Q: What does r2SCAN+rVV10 give for the reaction Ru(tmm)(CO)3 → Ru(tmm)(CO)2* + CO (Ru(tmm)(CO)3 = tricarbonyl(trimethylenemethane)ruthenium) at a full inhibitor layer of aniline (bound by aniline + OH* → C6H6N* + H2O; 2.7 per nm²) on a-MoO3 with 4.1 OH/nm² (Mo native oxide model) (1.46 nm² cell) (remark: not checked against measurements; one patch of a glass that a learned potential made)?
A: The reaction energy from the separated reactants to the adsorbed products is 0.60 eV.

Q: What does transition-state theory on rev-vdW-DF2//r2SCAN+rVV10 give for the reaction HfCl4 → HfCl3* + Cl* at a full inhibitor layer of butanethiol (bound by BuSH → C4H9S* + H*; 3.6 per nm²) on clean CoSi2(111) surface with Si-Co-Si trilayer termination (1.10 nm² cell, gas at 10 Pa) (remark: not checked against measurements; an unconfirmed saddle; with estimated vibrations)?
A: The log k (base 10, k in s⁻¹) for the surface reaction from the adsorbed state at 250 °C is 7.1.

Task: estimate the transition-state theory on ωB97M-V//r2SCAN+rVV10 result for trichloro(cyclopentadienyl)hafnium adsorbed on a full inhibitor layer of butanethiol (bound by BuSH + OH* → C4H9S* + H2O; 3.3 per nm²), less one molecule per cell, on amorphous HfO2 surface bearing 6.7 OH groups per nm² (1.19 nm² cell) (remark: not checked against measurements; one patch of a glass that a learned potential made; with estimated vibrations).
Answer: Arrhenius activation energy Ea,des for desorption of the intact molecule, T = 250 °C 1.68 eV, common logarithm of k_des in s⁻¹ for the molecularly adsorbed species leaving intact at 150 °C -1.5, common logarithm of k_des in s⁻¹ for the molecularly adsorbed species leaving intact at 250 °C 2.3 and common logarithm of k_des in s⁻¹ for the molecularly adsorbed species leaving intact at 350 °C 4.9

Task: estimate the r2SCAN+rVV10 result for the reaction O-[C5H13O2Si]* + MoCl5 → O-MoCl4* + [C5H13O2Si]Cl* at a full inhibitor layer of trimethoxy(propyl)silane (bound by Si(nPr)(OMe)3 + H* → SiC5H13O2* + CH4O; 2.3 per nm²), less one molecule per cell, on hydroxylated monoclinic ZrO2(-111), with 4.5 bridging OH per nm² (1.33 nm² cell) (remark: not checked against measurements; other bonds change too).
Answer: reaction energy from the separated reactants to the adsorbed products -2.53 eV

Task: estimate the transition-state theory on optB88-vdW//r2SCAN+rVV10 result for dicobalt hexacarbonyl tert-butylacetylene adsorbed on a full inhibitor layer of aniline (bound by aniline → C6H6N* + ½ H2; 5.4 per nm²), less one molecule per cell, on pristine Cu(111) (1.48 nm² cell, gas at 10 Pa) (remark: not checked against measurements; with estimated vibrations).
Answer: log10(equilibrium coverage) of the molecularly adsorbed species at 250 °C, as a fraction of sites and with reactions neglected -5.7

Task: estimate the rev-vdW-DF2//r2SCAN+rVV10 result for the reaction O-H* + Zr(NMe2)4 → O-Zr(NMe2)3* + HNMe2 (Zr(NMe2)4 = tetrakis(dimethylamido)zirconium) on disordered RuO2 layer on Ru(0001), with 3.8 OH per nm² (a model of ruthenium's native oxide) (1.57 nm² cell) (remark: r2SCAN+rVV10 missed its lab check on barriers; includes a change of the surface's moments; includes a rearrangement of the surface; its electronic state is in doubt; one patch of a glass that a learned potential made).
Answer: activation barrier relative to the adsorbed state 0.16 eV

Q: What does transition-state theory on r2SCAN+rVV10 give for the reaction Ru(EtCp)2 → C14H17Ru* + H* (by C-H scission; Ru(EtCp)2 = bis(ethylcyclopentadienyl)ruthenium) at a full inhibitor layer of (tert-butyl)(dimethylamino)dimethylsilane (bound by SiMe2(tBu)(NMe2) → SiC8H20N* + ½ H2; 1.9 per nm²), less one molecule per cell, on pristine Ru(0001) (1.57 nm² cell, gas at 10 Pa) (remark: not checked against measurements; an unconfirmed saddle; assumes that the H is carried off; the inhibitors move aside, over an unknown barrier; with estimated vibrations)?
A: The log₁₀ of the net reaction rate per surface site (s⁻¹) at 150 °C, side reactions ignored is 4.2, the log₁₀ of the net reaction rate per surface site (s⁻¹) at 250 °C, side reactions ignored is 4.1 and the log₁₀ of the net reaction rate per surface site (s⁻¹) at 350 °C, side reactions ignored is 4.1.

Q: What does transition-state theory on r2SCAN+rVV10 give for the reaction [C4H9O3P]H* + Ru(EtCp)(dmpd) → [C4H9O3P]Ru(EtCp)* + Hdmpd (Ru(EtCp)(dmpd) = (2,4-dimethylpentadienyl)(ethylcyclopentadienyl)ruthenium) at a full inhibitor layer of butylphosphonic acid (bound by BuPO3H2 + OH* → PC4H10O3* + H2O; 3.4 per nm²) on amorphous SiO2 with 4.1 OH per nm² (1.45 nm² cell, gas at 10 Pa) (remark: not checked against measurements; one patch of a glass that a learned potential made; the separated products may be too high; the slab has a lower form; with estimated vibrations)?
A: The base-10 logarithm of the Arrhenius A factor for release of the gaseous product from the surface, in s⁻¹, at 250 °C is 19.7 and the log10 of the rate coefficient for desorption of the gaseous product in s⁻¹ at 250 °C is 3.9.

Task: estimate the optB88-vdW//r2SCAN+rVV10 result for the reaction Ru(chd)(CO)3 → C9H7O3Ru* + H* (by C-H scission, on the surface's metal atoms; Ru(chd)(CO)3 = tricarbonyl(1,3-cyclohexadiene)ruthenium) at a full inhibitor layer of aniline (bound by aniline → C6H6N* + ½ H2; 4.5 per nm²), less one molecule per cell, on bare TiN(100) (1.78 nm² cell) (remark: not checked against measurements; from a constrained structure, not a true saddle).
Answer: transition-state energy relative to the separated reactants 1.61 eV, activation barrier relative to the adsorbed state 2.37 eV and shift of the transition-state energy by the inhibitor, inhibited less uninhibited surface, each at its best site 1.77 eV

Task: estimate the rev-vdW-DF2//r2SCAN+rVV10 result for the reaction Ru(EtCp)2 → C14H17Ru* + H* (by C-H scission, on the surface's metal atoms; Ru(EtCp)2 = bis(ethylcyclopentadienyl)ruthenium) at a full inhibitor layer of aniline (bound by aniline → C6H6N* + ½ H2; 3.5 per nm²) on W(110)-(2×1)-O (0.5 ML, threefold hollow sites) (1.70 nm² cell) (remark: not checked against measurements; the inhibitors move aside, over an unknown barrier).
Answer: reaction energy from the separated reactants to the adsorbed products 1.92 eV

Task: estimate the transition-state theory on optB88-vdW//r2SCAN+rVV10 result for the reaction MoCl5 → MoCl4* + Cl* at a full inhibitor layer of 3-hexyne (bound by hexyne + H* → C6H11*; 2.8 per nm²), less one molecule per cell, on wurtzite CoO(0001) with 5.7 bridging OH per nm² (a model of cobalt's native oxide) (1.40 nm² cell, gas at 10 Pa) (remark: not checked against measurements; a surface atom is drawn up, over an unknown barrier; the product can fall back, so it assumes a further step that takes 1 s; this method nearly closes the oxide's gap; with estimated vibrations).
Answer: log₁₀ of the net reaction rate per surface site (s⁻¹) at 250 °C, side reactions ignored 3.6, log₁₀ of the net reaction rate per surface site (s⁻¹) at 400 °C, side reactions ignored 3.0 and log₁₀ of the net reaction rate per surface site (s⁻¹) at 550 °C, side reactions ignored 2.6

Task: estimate the transition-state theory on optB88-vdW//r2SCAN+rVV10 (no better than guessing on published processes) result for the initial uptake of hydridodimethylaluminium with no inhibitor on bare Ru(0001) versus amorphous SiO2 with 4.1 OH per nm² (precursor at 10 Pa) (remark: r2SCAN+rVV10 missed its lab check on sticking probabilities; first steps on ideal surfaces, not a film's selectivity; one patch of a glass that a learned potential made; the slab has a lower form; this approach missed its lab check on selectivity; uptake on Ru(0001) may be too high).
Answer: log10 of the uptake rate ratio of Ru(0001) to SiO2 at 150 °C 0.0, log10 of the uptake rate ratio of Ru(0001) to SiO2 at 250 °C 0.0 and log10 of the uptake rate ratio of Ru(0001) to SiO2 at 350 °C 0.0